monoclinic HfO₂, oxygen-site carbon, on the O site with 4 Hf neighbours at a mean 2.20 Å, net spin 1 μB at charge +1 and 0 μB at charge 0, in a metastable form at charge +1 by DD-r2SCAN (remark: one charge is never the lowest (negative U); such values missed their lab check) => E_rel (q = +1, from the q = 0 geometry) 1.25 eV, Huang–Rhys factor in charge state +1, starting from the geometry of charge state 0 34, effective phonon energy ħΩ in charge state +1, along the +1/0 configuration coordinate 31 meV, E_rel (q = 0, from the q = +1 geometry) 1.23 eV, Huang–Rhys factor in charge state 0, starting from the geometry of charge state +1 35, effective phonon energy ħΩ in charge state 0, along the +1/0 configuration coordinate 30 meV